DFT results

C solute at the fcc Rh Σ3 (112)[1-10] STGB, interstitial, 1.41 solute atoms/nm² / LAK + Landauer transport (remark: the same calculation in r2SCAN missed its lab check on pure metals' clean boundaries; may not be converged) / added area-specific resistance vs. the undoped boundary: 0.006 fΩ m² / resistance-area product: 0.353 fΩ m² / mean electron reflectance: 45.2 % / ballistic Landauer conductance per unit area: 1.279 ×10¹⁵ S/m²
gas-phase ion-pair formation e⁻ + WF5(NHMe) → WF5⁻ + NHMe⁺ (rearranged) + e⁻ / PBE0-D3(BJ)//ωB97X-D3(BJ) (remark: not checked against measurements) / thermodynamic threshold (T = 0 K): 7.08 eV
amorphous SiO2 with 4.1 OH per nm², carrying the product of O-H* + Ru(dmpd)2 → O-Ru(dmpd)* + Hdmpd, reaction Ru(dmpd)* + H2 → RuH* + Hdmpd, at a gas pressure of 10 Pa, in a 1.45 nm² simulation cell / transition-state theory on ωB97M-V//r²SCAN+rVV10 (remark: not checked against measurements; a spin crossing wasn't calculated; one patch of a glass that a learned potential made; the precursor's own reaction is doubtful; the slab has a lower form) / Ea(from adsorbed state, 250 °C) in the Arrhenius rate law: 0.39 eV / log10 of the surface reaction rate constant relative to the adsorbed state, k in s⁻¹, T = 250 °C: 9.4 / log10 of the back-reaction rate constant in s⁻¹ at 250 °C: 11.9 / log10(r_fwd / s⁻¹) per site at 250 °C, reverse reaction neglected: 4.0
polar o-Hf0.5Zr0.5O2 co-doped on the cation sublattice with Sc (6.25%) and Ta (6.25%), zero external stress, random alloy modelled by one Hf14Zr14Sc2Ta2O64 SQS / HSE06 (remark: not checked against measurements) / unit-cell parameter a: 5.247 Å / lattice parameter b: 5.031 Å / cell length c: 5.062 Å
gaseous HfEtCl, name: chloro(ethyl)hafnium / PBE0-D3(BJ)//ωB97X-D3(BJ) (remark: the spin-orbit correction may lower a closed shell slightly too much) / singlet–triplet electronic energy gap (ET − ES): 0.31 eV
SiH(SiH3)2-GeH3 cluster model of SiGe at the first transition state of silicon–germanium bond scission by OH⁻ in water, 3 further explicit waters, etchant at 1 mol/L, associative path; at this point: Si-O forms / B3LYP-D4/C-PCM / Si–Ge_LG distance (LG: leaving group): 2.448 Å / magnitude of the unstable-mode frequency: 105 cm-1 / length of the partially formed Si-O bond: 2.387 Å / forming bond–leaving group bond angle: 176 °
reaction of MoCl5 with HI to form MoCl4I and HCl in the gas phase / transition-state theory with Eckart tunneling on CCSD(T)//ωB97X-D3(BJ) (remark: the same calculation in ωB97M-V missed its lab check on rates; its basis overbinds saddles with such heavy atoms, so the barrier is probably too low) / base-10 logarithm of the limiting high-pressure rate constant k∞ in cm³ molecule⁻¹ s⁻¹ at 100 °C: -17.0 / base-10 logarithm of the limiting high-pressure rate constant k∞ in cm³ molecule⁻¹ s⁻¹ at 200 °C: -16.3 / base-10 logarithm of the limiting high-pressure rate constant k∞ in cm³ molecule⁻¹ s⁻¹ at 300 °C: -15.8 / base-10 logarithm of the limiting high-pressure rate constant k∞ in cm³ molecule⁻¹ s⁻¹ at 400 °C: -15.4
elementary step SiFN(CH3)2* + * → N(CH3)2* + SiF* on tetragonal WSi2(112) with Si termination / RPBE//rev-vdW-DF2 (remark: the surface itself rearranges) / Ea from the adsorbed reactant: 0.03 eV